First-principles data

At the HSE06 (partly with r2SCAN force constants) + T-matrix and Boltzmann transport level, S on N's site in wurtzite AlN in P63mc (charge +1, no free-carrier scattering, 1e20 defects/cm³, averaged over directions) (remark: the same calculation in r2SCAN missed its lab check on dopants that give free carriers) shows a κ$_L$ (300 K, defect mass perturbation only) of 285 W m-1 K-1.
At the r2SCAN + T-matrix and Boltzmann transport level, a C$_{i}$ center in cubic boron phosphide (charge state +1, 1 unpaired electron, free-carrier scattering neglected, defect concentration 1 × 10²⁰ cm⁻³) (remark: this method missed its lab check on dopants that give free carriers; leaves out scattering by the defect's spin or reorientation) shows a LTC at 300 K with the defect modelled as massless and altering only the interatomic force constants of 209 W m-1 K-1.
According to r2SCAN + T-matrix and Boltzmann transport, a Mo$_{C}$ center in 3C-silicon carbide (charge state +2, off-center Mo, free-carrier scattering neglected) (remark: this method missed its lab check on dopants that give free carriers; the defect's scattering is probably a little low; may not be converged in the phonon mesh) has a k$_L$ (300 K, defect conc. 1e17 cm⁻³) of 500 W m-1 K-1, a κ$_{ph}$ (T = 300 K, n$_{def}$ = 1 × 10¹⁸ cm⁻³) of 466 W m-1 K-1, a κ$_L$ at 300 K with 1 × 10¹⁹ defects/cm³ of 344 W m-1 K-1 and a 300 K lattice thermal conductivity at a defect density of 1E20 cm-3 of 161 W m-1 K-1.
At the r2SCAN + T-matrix and Boltzmann transport level, a Ni$_{i}$ center in α-aluminum oxide in R$\bar{3}$c, No. 167 (charge state +2, 2 unpaired electrons, free-carrier scattering neglected, defect concentration 1 × 10²⁰ cm⁻³, directionally averaged) (remark: this method missed its lab check on dopants that give free carriers; the defect's scattering is probably a little low; leaves out scattering by the defect's spin or reorientation) shows a κ$_{lat}$ at 300 K with boundary scattering (L = 20 nm) of 10.6 W m-1 K-1, a κ$_{lat}$ at 300 K with boundary scattering (L = 100 nm) of 16.9 W m-1 K-1 and a κ$_{lat}$ at 300 K with boundary scattering (L = 1000 nm) of 25.2 W m-1 K-1.
According to HSE06 (partly with r2SCAN force constants) + T-matrix and Boltzmann transport, a Zn$_{Ga}$ center in monoclinic gallium(III) oxide (tetrahedrally coordinated Ga site, charge state -1, free-carrier scattering neglected, defect concentration 1 × 10²⁰ cm⁻³, directionally averaged) (remark: the same calculation in r2SCAN missed its lab check on dopants that give free carriers; the defect's scattering is probably a little low) has a phonon thermal conductivity at 300 K with defect-induced force-constant changes but no mass difference of 15.4 W m-1 K-1.
At the PBEsol (partly with r2SCAN force constants) + T-matrix and Boltzmann transport level, a B$_{i}$ center in cubic diamond (carbon) (neutral charge state, 1 unpaired electron, defect concentration 1 × 10²⁰ cm⁻³) (remark: the same calculation in r2SCAN missed its lab check; leaves out scattering by the defect's spin or reorientation; from a small supercell, whose images affect the defect strongly) shows a LTC at 300 K with the defect modelled as massless and altering only the interatomic force constants of 631 W m-1 K-1.
According to PBEsol (partly with r2SCAN force constants) + T-matrix and Boltzmann transport, a La$_{In}$ center in indium gallium zinc oxide in R3m, No. 160 (1 × 10²⁰ neutral defects per cm³, ordered configuration, averaged over crystal directions) (remark: the same calculation in r2SCAN missed its lab check; the real, disordered material conducts heat much less well) has a κ$_{lat}$ at 300 K with boundary scattering (L = 20 nm) of 5.06 W m-1 K-1, a κ$_{lat}$ at 300 K with boundary scattering (L = 100 nm) of 8.65 W m-1 K-1 and a κ$_{lat}$ at 300 K with boundary scattering (L = 1000 nm) of 14.4 W m-1 K-1.
At the PBEsol (partly with r2SCAN force constants) + T-matrix and Boltzmann transport level, Ag on Ga's site in wurtzite GaN in P63mc (charge -2, no free-carrier scattering, 1e20 defects/cm³, averaged over directions) (remark: the same calculation in r2SCAN missed its lab check on dopants that give free carriers; the defect's scattering is probably a little low) shows a phonon thermal conductivity at 300 K with defect-induced force-constant changes but no mass difference of 98.9 W m-1 K-1.
As measured, Si3N4 (P63/m) has a thermal conductivity of 180 W/(m K) (β, along c, from thermal diffusivity). According to HSE06 (partly with r2SCAN force constants) + Boltzmann transport (3- and 4-phonon and isotope scattering), beta-silicon nitride in P6$_3$/m, No. 176 (remark: the same calculation in r2SCAN missed its lab check; this method makes the pure crystal's conductivity far too high) has a lattice thermal conductivity perpendicular to the c axis at 300 K of 141 W m-1 K-1 and a c-axis lattice thermal conductivity κ$_L$ at 300 K of 332 W m-1 K-1.
According to r2SCAN + T-matrix and Boltzmann transport, a F$_{O}$ center in bixbyite indium(III) oxide in Ia$\bar{3}$, No. 206 (q = +1, no scattering by free electrons or holes) (remark: this method missed its lab check on dopants that give free carriers; the defect's scattering is probably a little low; the change in the bonds probably reaches beyond the atoms calculated) has a k$_L$ (300 K, defect conc. 1e17 cm⁻³) of 13.4 W m-1 K-1, a κ$_{ph}$ (T = 300 K, n$_{def}$ = 1 × 10¹⁸ cm⁻³) of 13.4 W m-1 K-1, a κ$_L$ at 300 K with 1 × 10¹⁹ defects/cm³ of 13.4 W m-1 K-1, a 300 K lattice thermal conductivity at a defect density of 1E20 cm-3 of 13.1 W m-1 K-1 and a phononic thermal conductivity at 300 K with 1 × 10²¹ defects per cubic centimetre of 11.1 W m-1 K-1.
According to r2SCAN + T-matrix and Boltzmann transport, a H$_{O}$ center in zinc(II) oxide ([defect] = 1×10²⁰ cm⁻³, q = +1, ignoring scattering from mobile carriers) (remark: this method missed its lab check on dopants that give free carriers; the defect's scattering is probably a little low; rough, as an atom is too loosely held to be harmonic) has a lattice thermal conductivity perpendicular to the c axis at 300 K of 26.0 W m-1 K-1 and a c-axis lattice thermal conductivity κ$_L$ at 300 K of 27.4 W m-1 K-1.
At the PBEsol (partly with r2SCAN force constants) + T-matrix and Boltzmann transport level, a H$_{O}$ center in α-beryllia (defect charge +1, conc. 1E20 cm-3, w/o free-carrier scattering, directional avg.) (remark: the same calculation in r2SCAN missed its lab check on dopants that give free carriers; the defect's scattering is probably a little low) shows a phonon thermal conductivity at 300 K with defect-induced force-constant changes but no mass difference of 206 W m-1 K-1.
According to HSE06 (partly with r2SCAN force constants) + T-matrix and Boltzmann transport, interstitial H in rutile SnO2 in P42/mnm (charge +1, no free-carrier scattering, 1e20 defects/cm³, averaged over directions) (remark: the same calculation in r2SCAN missed its lab check on dopants that give free carriers; the defect's scattering is probably a little low) has a LTC at 300 K with the defect modelled as massless and altering only the interatomic force constants of 42.7 W m-1 K-1.